DFT results

r2SCAN+rVV10 gives substitutional mercury on the aluminum site (next to 10 Al) in Al₁₁MnLa [P1̄] (1 out of 22) a D(E) averaged from about 0.4 eV below to about 0.4 eV above E_F of 0.434 states/eV per atom. EV93 predicts that LaZrSbO6 [P312] (remark: doubtful) has a hole eff. mass (directional harmonic avg.) of 2.010 m_e. r2SCAN+rVV10 predicts that Sn11Si [C2] (remark: doubtful: it includes the strain energy of another functional's geometry) has an alloy formation energy referenced to the P43212 phases of silicon and tin of 33.97 meV/atom. DFT-r2SCAN predicts that HfAu6In [C2/m] has an a-axis length of 9.283 Å, a lattice parameter b of 4.186 Å and a c lattice constant of 8.310 Å. DFT (LDA) predicts that Sr2NbSbO7 [Cm] (remark: doubtful: it includes the strain energy of another functional's geometry) has a formation energy per atom of -2.86 eV per atom. PET-MAD-S 1.6 (machine-learned potential) predicts that GaPd₂SrSi [P4/nmm] has a V/N of 19.2 Å3/atom. PET-OMat-S (machine-learned potential) predicts that the (010) surface plane of CuPt₆Co₅ [Cmmm] (thickness t = 17.1 Å) has a surface energy per unit area of 2.23 J/m^2. DFT-r2SCAN predicts that As substituting for Al in γ′-Ni3Al [Pm-3m] (1 in 8) has an a-axis length of 3.528 Å, a mean dopant-site bond length (CN = 12) of 2.498 Å and a change in cell volume per atom of 0.197 %. DFT-r2SCAN gives InGaAl2P2Sb2 [Cm] a calculated smallest direct gap of 0.344 eV. DFT-PBEsol gives the (101) surface plane of D1a Ni₄W (thickness t = 9.0 Å) a surface energy per unit area of 3.22 J/m^2. PET-OMat-S (machine-learned potential) predicts that SnPb5S3Te2Se [Cm] has a frequency of the highest optical mode at Γ in the computed cell of 192.8 cm^-1 and an enthalpy of mixing ΔH_mix from the Cm end members SnPb₅S₃Te₃ and SnPb₅S₃Se₃ of -1.753 meV/atom. DFT-PBEsol gives substitutional scandium on the platinum site in L12 Pt₃Fe (1 out of 24) (remark: not the ground state) an a-axis length of 3.865 Å, a mean dopant-site bond length (CN = 12) of 2.746 Å and a change in cell volume per atom of 0.554 %. DFT-PBEsol gives the (010) surface plane of Cu₄NiCo [Cm] (thickness t = 3.7 Å) (remark: doubtful) a spin polarisation of the electronic states near the Fermi level of -55.21 %. r2SCAN+rVV10 gives substitutional silver on the nickel site (site 1 of 2) in Ni₂ZrHf₂Si₃ [C2/m] (1 out of 12) a D(E) averaged from about 0.4 eV below to about 0.4 eV above E_F of 0.469 states/eV per atom. HISS gives the (110) surface plane of Fe₅Ta₄Sc [P4/mmm] (thickness t = 8.6 Å) a D(E) averaged from about 0.2 eV below to about 0.2 eV above E_F of 0.371 states/eV per atom, a spin polarisation of the electronic states near the Fermi level of 32.03 % and a highest spin moment of any atom of 2.575 μ_B. HSE12s predicts that the (11-20) surface of TiTaW [P3m1] (6.8 Å film) (remark: doubtful: it includes the strain energy of another functional's geometry) has a surface energy per unit area of 2.84 J/m^2. DFT-HSE06 predicts that the (001) surface plane of Ag₈Pt [I4/mmm] (thickness t = 6.0 Å) has a calculated VBM–CBM gap of 0.00 eV. DFT-HSE06 predicts that the (112̄0) surface plane of CrRbSe₂ [P3̄m1] (thickness t = 7.6 Å) has an electron affinity χ of 2.84 eV. HISS predicts that a neutral titanium-on-scandium antisite defect in Pd₂TiSc [P4/mmm] (supercell size: 32 atoms) has a D(E) averaged from about 0.4 eV below to about 0.4 eV above E_F of 0.644 states/eV per atom. r2SCAN+rVV10 predicts that MnLi₂TeO₆ [R3] has a highest spin moment of any atom of 2.603 μ_B. DFT-r2SCAN gives a neutral Na interstitial in CsNaPb2Br6 [R3] (30-atom cell) a largest displacement of a host atom of 0.354 Å. DFT-r2SCAN predicts that the (001) surface plane of SnRbCl₂I [P2₁/m] (thickness t = 8.2 Å) (remark: doubtful: the cell's symmetry or starting geometry may have kept it from a lower structure) has an ionization potential (IP) of 5.46 eV. DFT-HSE06 gives SnNb₄C₂P [P6̄m2] a calculated VBM–CBM gap of 0.00 eV. DFT-r2SCAN gives the (110) surface plane of Mo₃TaTi₂ [P4mm] (thickness t = 4.4 Å) a workfunction of 4.51 eV. DFT-PBEsol gives a neutral oxygen-site vacancy (site 3 of 3) in gadolinium pyrogermanate (Gd₂Ge₂O₇) [C2/m] (supercell size: 33 atoms) a largest displacement of a host atom of 0.875 Å. DFT-r2SCAN gives a neutral O vacancy in RbMgBO3 [P213] (24-atom cell) an absorption edge at α = 10 μm⁻¹ of 3.393 eV, an optical reflectivity at a wavelength of 589 nm of 6.697 %, an optical constant n at 589 nm of 1.698, an extinction coefficient at 589 nm of 0.000, an optical constant n at 193 nm of 1.772 and an extinction coefficient at 193 nm of 0.217. DFT-PBEsol predicts that Sc4IrCoNi2 [R-3m] has a D(E) averaged from about 0.4 eV below to about 0.4 eV above E_F of 0.616 states/eV per atom. PBEsol+D3(BJ) gives the (100) surface of LaCu2GaSn [P4/nmm] (10.9 Å film) (remark: doubtful: the cells may differ in a second way, such as a distortion that only some of them made, so their differences needn't come from the stated change) a workfunction of 3.96 eV. r2SCAN+rVV10 predicts that PdRb₂Br₄Cl₂ [I4/mmm] has an average electron effective mass of 0.48 m_e. r2SCAN-L gives the (110) surface plane of ordered Hf₀.₂Ti₀.₈C [I4/m] (thickness t = 9.8 Å) (remark: doubtful: it includes the strain energy of another functional's geometry) a surface energy per unit area of 2.61 J/m^2. SevenNet-0 (machine-learned potential) gives In₈Ag₃Au [Pm3̄m] a compression modulus of 43 GPa. AM05 predicts that RuCr₃VMn₃ [Pmmm] (remark: doubtful: it includes the strain energy of another functional's geometry) has an enthalpy of mixing ΔH_mix from the Pmmm end members V₄Cr₃Ru and Mn₄Cr₃Ru of 13.50 meV/atom.